Simulation summary

At the r²SCAN molecular dynamics level, the recoil ejection of SiBr3(SiH) from the surface of initially bare Si(100), with buckled dimers (p(2×2)), then modified (added HBr: 6.8 per nm²) (kick along the outward normal to the group SiBr3(SiH) as a whole, which has 2 Si-Si bonds to the surface and whose Si lies 3.10 Å below the highest atom, 1.18 nm² cell at 0 K, one trajectory after a recoil of 7.341 eV) shows a ΔE_pot(t = 24.99 fs) of 0.63 eV, a ΔE_pot(t = 49.19 fs) of 1.60 eV, a ΔE_pot(t = 79.99 fs) of 3.13 eV, a ΔE_pot(t = 115.19 fs) of 4.79 eV, a ΔE_pot(t = 172.39 fs) of 6.17 eV and a ΔE_pot(t = 293.39 fs) of 5.53 eV.

According to r²SCAN molecular dynamics, one impact of a neutral 75 eV Ar atom on bare Mo(110) (incident along the normal, on a line that passes 0.87 Å from Mo at the top and 0.84 Å from Mo 2.1 Å below the top, slab at 0 K, depths below the host's highest atom, negative above it) (remark: one trajectory, not a mean) has a ΔE_pot(t = 362.1 fs) of 23.68 eV.